Relaxed structures from a DFT study of the aqueous equilibrium [Au(CH2N5)(H2O)] + CH2N5⁻ ⇌ [Au(CH2N5)2]⁻ + H2O; ligand, in any protonation state: 5-aminotetrazolate

They can include metastable forms and fragments. Learned potentials proposed many of the starting structures.

A dissolved species (1 Au, 2 C, 4 H and 10 N atoms, charge -1, singlet), relaxed in B3LYP-D4 in a continuum of water:
17
pbc="F F F"
Au 0.326 0.001 0.514
N 1.227 -2.061 -2.13
C 2.199 -1.293 -1.554
N 1.998 -0.422 -0.543
N 3.194 0.18 -0.316
N 4.051 -0.309 -1.149
N 3.475 -1.236 -1.945
H 0.414 -2.262 -1.553
H 1.565 -2.861 -2.659
N -2.239 2.339 0.425
C -2.281 1.376 1.393
N -1.344 0.422 1.574
N -1.726 -0.283 2.671
N -2.827 0.23 3.11
N -3.214 1.271 2.342
H -1.691 2.118 -0.403
H -3.127 2.791 0.223

A dissolved species (1 Au, 2 C, 4 H and 10 N atoms, charge -1, singlet), relaxed in B3LYP-D4 in a continuum of water:
17
pbc="F F F"
Au -0.289 0.271 0.618
N -0.032 -3.148 0.074
C -1.231 -2.654 0.503
N -1.477 -1.357 0.786
N -2.756 -1.303 1.239
N -3.235 -2.502 1.225
N -2.318 -3.383 0.771
H -0.075 -4.058 -0.377
H 0.584 -2.486 -0.392
N 0.877 2.351 -1.907
C 1.289 2.599 -0.628
N 2.081 3.606 -0.251
N 2.169 3.506 1.093
N 1.48 2.505 1.527
N 0.9 1.899 0.458
H 0.574 1.4 -2.103
H 1.46 2.755 -2.635

A dissolved species (1 Au, 2 C, 4 H and 10 N atoms, charge -1, singlet), relaxed in B3LYP-D4 in a continuum of water:
17
pbc="F F F"
Au 0.591 -0.498 0.32
N 0.615 1.128 -2.751
C 1.22 -0.094 -2.664
N 1.32 -0.83 -1.538
N 2.043 -1.931 -1.865
N 2.353 -1.847 -3.116
N 1.859 -0.713 -3.66
H 0.353 1.416 -3.69
H -0.093 1.327 -2.049
N -2.299 0.802 1.747
C -1.323 0.333 2.581
N -0.137 -0.169 2.179
N 0.56 -0.451 3.31
N -0.176 -0.132 4.322
N -1.365 0.364 3.916
H -2.294 0.431 0.8
H -3.226 0.864 2.159

A dissolved species (1 Au, 2 C, 4 H and 10 N atoms, charge -1, singlet), relaxed in B3LYP-D4 in a continuum of water:
17
pbc="F F F"
Au -0.646 -0.12 -0.613
N 2.413 -1.675 -0.096
C 1.569 -2.211 -1.028
N 0.365 -1.703 -1.363
N -0.112 -2.486 -2.365
N 0.765 -3.402 -2.607
N 1.836 -3.272 -1.795
H 1.977 -1.11 0.629
H 3.128 -2.308 0.253
N -0.134 2.311 1.81
C -1.32 2.322 1.13
N -2.296 3.219 1.291
N -3.236 2.89 0.378
N -2.872 1.858 -0.307
N -1.652 1.465 0.143
H -0.142 2.803 2.7
H 0.356 1.42 1.839

A dissolved species with 12 outer waters (1 Au, 2 C, 28 H, 10 N and 12 O atoms, charge -1, singlet), relaxed in B3LYP-D4 in a continuum of water:
53
pbc="F F F"
Au -0.911 -0.257 0.561
N 2.014 -2.168 0.854
C 1.231 -2.335 -0.258
N 0.086 -1.669 -0.496
N -0.32 -2.045 -1.728
N 0.538 -2.884 -2.2
N 1.525 -3.097 -1.314
H 1.499 -1.983 1.715
H 2.726 -2.887 0.975
N -0.248 2.594 2.473
C -1.548 2.304 2.166
N -2.607 3.083 2.415
N -3.657 2.456 1.865
N -3.288 1.349 1.314
N -1.955 1.217 1.479
H -0.148 3.4 3.088
H 0.335 1.799 2.777
O 2.941 0.609 0.87
H 2.277 1.177 0.402
H 2.695 -0.324 0.693
O 1.188 2.465 -0.132
H 0.489 2.278 -0.802
H 0.7 2.643 0.699
O 1.635 0.517 3.317
H 2.195 0.579 2.507
H 2.191 0.852 4.036
O 0.569 -4.35 -4.657
H 1.436 -4.809 -4.605
H 0.525 -3.822 -3.827
O -4.358 -0.135 -0.844
H -4.55 -1.036 -0.544
H -4.059 0.344 -0.033
O 5.516 1.141 0.042
H 5.945 1.58 0.79
H 4.595 0.961 0.352
O -0.749 2.131 -2.109
H -1.398 2.842 -2.007
H -1.29 1.317 -2.279
O 3.605 -4.843 -1.84
H 3.522 -5.577 -1.213
H 2.858 -4.223 -1.615
O -6.275 3.489 1.975
H -5.361 3.111 1.952
H -6.566 3.369 2.891
O 3.052 -5.659 -4.396
H 3.3 -5.38 -3.477
H 3.732 -5.27 -4.967
O -2.881 5.489 3.809
H -2.781 4.647 3.294
H -3.101 6.158 3.144
O -2.241 -0.121 -2.667
H -2.98 -0.16 -2.016
H -1.649 -0.868 -2.427
